Calculated properties

crystal  space group  case  theory  remark  result
HfSiO4  I41/amd  Y on Hf's site next to interstitial H, charge 0  r²SCAN  such values missed their lab check, which had only other elements  Hf 4f XPS binding energy shift from the pristine host (initial-state approximation, one atom 3.1 Å away from the defect center) 0.20 eV
HZO  Pc  substitutional strontium impurity at the hafnium site, defect with net charge 0 in the polar orthorhombic polymorph, (001) planes occupied alternately by hafnium and zirconium  r²SCAN  such values missed their lab check, which had only other elements; the frozen core may make Hf's shifts 10 to 20% too large  Hf 4f XPS binding energy shift from the pristine host (initial-state approximation, one atom 3.6 Å away from the defect center) -0.12 eV; Hf 4f XPS binding energy shift from the pristine host (initial-state approximation, one atom 3.7 Å away from the defect center) 0.14 eV
monoclinic hafnium oxide  -  strontium–copper complex (Sr(Hf)–Cu(i)), net charge +1 e  r²SCAN  such values missed their lab check, which had only other elements  Hf 4f XPS binding energy shift from the pristine host (initial-state approximation, one atom 2.8 Å away from the defect center) 0.26 eV; Hf 4f XPS binding energy shift from the pristine host (initial-state approximation, one atom 3.2 Å away from the defect center) 0.27 eV; Hf 4f XPS binding energy shift from the pristine host (initial-state approximation, one atom 4.5 Å away from the defect center) 0.44 eV